Computed values

vdW-DF-cx predicts that the (0 0 1) facet of Na2Cu2ZrS4 in C2/m (thickness t = 6.5 Å) has an ionization potential of 2.82 eV.

HSE12s+SOC predicts that a (10-10)-oriented film of Y3PtIn3Sn2 (roughly 13 angstroms thick, using the ordered phase's crystallographic axes) has a density of states within about 0.2 eV of the Fermi level of 0.275 states/eV per atom.

r²SCAN predicts that the (0 0 1) facet of LiBeN in P21/c (thickness t = 4.7 Å) has an electron affinity of 3.58 eV.

r²SCAN predicts that BaCuO4 in P-1 has a calculated smallest direct gap of 0.945 eV.

r²SCAN predicts that a (100)-oriented film of SrLa4Pt4 (≈10-Å-thick layer with the outermost La substituted by Sc, indices in the ordered crystal's lattice basis) has a work function of 3.21 eV.

r²SCAN gives Fe_Cr in CrAu5 in Cmmm (1 in every 4 substituted) a largest spin moment on one atom of 3.942 μB.

r²SCAN predicts that the (100) surface of CaPt3Si in I4mm (4.0 Å film) has a surface energy of 1.40 J/m².

TM predicts that Au_Zr in tetragonal ZrO2 (1 in every 16 substituted) (remark: doubtful: it includes the strain energy of another functional's geometry) has a substitution energy of 12.27 eV.

OFR2 gives neutral V_Sn in HfSnS2Te2 in P-3m1 (24-atom supercell, referenced to the pure elements) (remark: doubtful: it includes the strain energy of another functional's geometry) a defect formation energy of 3.26 eV.

HSE gives As_P (9-fold site) in Mn3Ru3ZnP4 in P-6m2 (1 in every 12 substituted) a net spin moment of the cell of 31.07 μB and a largest spin moment on one atom of 3.659 μB.

r²SCAN predicts that Sr3Pt7Zn2 in C2/m has a density of states within about 0.4 eV of the Fermi level of 0.415 states/eV per atom.

HSE12 predicts that Hf2Rh6C in Fm-3m has a calculated band gap of 0.00 eV.